When substitutional copper on the germanium site (Cu_Ge) in GeS2 (I-42d, No. 122) (substitution level 1/10) is calculated with SevenNet-l3i5 (machine-learned potential), the substitution energy is 2.72 eV.
We ran MACE-MPA-0 (machine-learned potential) on substitutional phosphorus on the nitrogen site (P_N) (site 2 of 3) in Cr3N2 (C2/m, No. 12) (substitution level 1/18) and found that its substitution energy is 0.64 eV.
We ran rVV10 on substitutional indium on the tin site (In_Sn) (6-fold site) in CaSn2 (R-3m, No. 166) (substitution level 1/16) (remark: doubtful: it includes the strain energy of another functional's geometry) and found that its substitution energy is -0.01 eV.
We ran PET-OMat-S (machine-learned potential) on substitutional zinc on the lithium site (Zn_Li) (site 3 of 3) in Li2NbO3 (C2/m, No. 12) (substitution level 1/12) and found that its substitution energy is 2.93 eV.
We ran AM05 on Os substituting for Fe (site 2 of 4) in Fe13Ge3 (Pm-3m) (1 in 26) (remark: doubtful: it includes the strain energy of another functional's geometry) and found that its substitution energy is 0.64 eV.
When substitutional tin on the arsenic site (Sn_As) (next to 3 Se) in As2SSe2 (P-1, No. 2) (substitution level 1/12) is calculated with HSE06+D3(BJ) (remark: doubtful: it includes the strain energy of another functional's geometry), the substitution energy is -0.23 eV.
We ran PBEsol on substitutional tantalum on the vanadium site (Ta_V) in VMoN2 (P-6m2, No. 187) (substitution level 1/9) and found that its substitution energy is 0.42 eV.
We ran BEEF-vdW on Cl substituting for O in CuRh2O4 (I41/amd) (1 in 16) (remark: doubtful: it includes the strain energy of another functional's geometry) and found that its substitution energy is 1.30 eV.